Within LDA, orthorhombic indium vanadate is found to have a ΔE_f of -2.33 eV per atom.
HfPt2B2 (I4/mmm) was studied in r²SCAN+rVV10, where its ΔE_f equals -0.61 eV per atom.
NaAlPH (P63mc) was studied in PBEsol, where its ΔE_f equals -0.46 eV per atom.
Within PET-OMat-S (machine-learned potential), tetragonal AlCuSiSe4 (I-4) is found to have a ΔE_f of -0.53 eV per atom.
tetragonal AlCu2Ta (P4/mmm) was studied in PBEsol, where its ΔE_f equals -0.11 eV per atom.
Within r2SCAN, HfNb2 (P-6m2) is found to have a ΔE_f of 0.22 eV per atom.
rhombohedral Nb6CN5 (R32) was studied in r2SCAN, where its ΔE_f equals -1.18 eV per atom.
monoclinic Ga3Al2P3Se3 (Pm) was studied in MACE-MPA-0 (machine-learned potential), where its ΔE_f equals -0.60 eV per atom.
Within PET-OMAD-S (machine-learned potential), orthorhombic Ru4CaSrP4 (Cmmm) is found to have a ΔE_f of -0.96 eV per atom.
Within HSE06, Ir2AlSi (Fm-3m) is found to have a ΔE_f of -0.68 eV per atom.
Within PBEsol, monoclinic Sr9P5N (Cm) is found to have a ΔE_f of -0.95 eV per atom.
Within r²SCAN+rVV10, rhombohedral Zn2Pb3Te5 (R3m) is found to have a ΔE_f of -0.44 eV per atom.
Within r2SCAN, orthorhombic InSc2Hf6 (Immm) is found to have a ΔE_f of -0.04 eV per atom.
trigonal Mg2NaCsSb2 (P-3m1) was studied in r2SCAN, where its ΔE_f equals -0.65 eV per atom.
Within PET-OMAD-S (machine-learned potential), cubic SnCa3Te4 (Pm-3m) is found to have a ΔE_f of -1.32 eV per atom.
Mg2Cd2ZnSe5 (Imm2) was studied in PET-MAD-S 1.6 (machine-learned potential), where its ΔE_f equals -1.06 eV per atom.
cubic SnOsNbLi (F-43m) was studied in mBEEF, where its ΔE_f equals -0.42 eV per atom.
rhombohedral CdSiS3 (R-3) was studied in PBEsol+D3(BJ), where its ΔE_f equals -0.68 eV per atom.
trigonal TiSi3C4 (P3m1) was studied in PBEsol, where its ΔE_f equals -0.17 eV per atom.
trigonal ordered ZnS0.875Se0.125 (P3m1) was studied in r²SCAN+rVV10, where its ΔE_f equals -1.00 eV per atom.
Within PBEsol, Zn5Hg3S8 (P3m1) is found to have a ΔE_f of -0.56 eV per atom.
Within vdW-DF2, rhombohedral SrB2SiO6 (R-3) (remark: doubtful: it includes the strain energy of another functional's geometry) is found to have a ΔE_f of -2.87 eV per atom.
cubic Cu4ZrIn (F-43m) was studied in vdW-DF2 (remark: doubtful: it includes the strain energy of another functional's geometry), where its ΔE_f equals 0.02 eV per atom.
Within MACE-MPA-0 (machine-learned potential), rhombohedral ditantalum boride (R3m) (remark: doubtful: it relaxed to a cell whose proportions differ from the given one's by over 8%) is found to have a ΔE_f of -0.34 eV per atom.
monoclinic Pb3SnGe2Si2 (C2) was studied in HSE06 (remark: doubtful: it includes the strain energy of another functional's geometry), where its ΔE_f equals 0.26 eV per atom.
Within PBEsol, rhombohedral ReLi2Cl6 (R-3) (remark: doubtful: it includes the strain energy of another functional's geometry) is found to have a ΔE_f of -1.25 eV per atom.
Within HSE06, cubic ordered Zr0.75Ti0.25O2 (P-43m) is found to have a ΔE_f of -3.48 eV per atom.
monoclinic ordered Fr2Se0.5S2.5 (Cm) was studied in r²SCAN+D4 (remark: doubtful: it includes the strain energy of another functional's geometry), where its ΔE_f equals -1.00 eV per atom.
hexagonal Zn3YN3 (P63/mmc) was studied in HSE06, where its ΔE_f equals -0.52 eV per atom.
Within optB88-vdW, orthorhombic Al4Rh3Cu (Pmmm) is found to have a ΔE_f of -0.86 eV per atom.
SiGe3 (Imm2) was studied in LDA (remark: doubtful: it includes the strain energy of another functional's geometry), where its ΔE_f equals 0.03 eV per atom.
TiIrSi2 (Pmc21) was studied in LDA, where its ΔE_f equals -0.58 eV per atom.